Simulation summary

We ran OFR2 on Mo substituting for Hf in HfS3 [P21/m] (1 in 8) (remark: doubtful) and found that its computed maximum gap around the Fermi energy is 0.555 eV. In experiments on undoped HfS3 (ZrSe3 type, P21/m), the optical gap is 2.8 eV (optical absorption). We ran r2SCAN+D3(BJ)-ATM on a neutral O interstitial in KZrF5 [Immm] (28-atom cell, from the pure elements) (remark: doubtful) and found that its ΔE$_f$ is 2.30 eV. We ran MACE-MPA-0+D3(BJ) (machine-learned potential) on Si$_{P}$ (site 2 of 5) in In$_5$AlP$_5$Sb [P3m1] (on 1 of 15 sublattice sites) and found that its ΔE$_{sub}$ is 1.25 eV. We ran GGA-PBEsol on neutral Va$_{Mo}$ (site 1 of 3) in Mo$_7$Cr [R$\bar{3}$m] (simulation box of 32 atoms) and found that its electronic density of states near the Fermi level (within about 0.4 eV) is 0.712 states/eV per atom.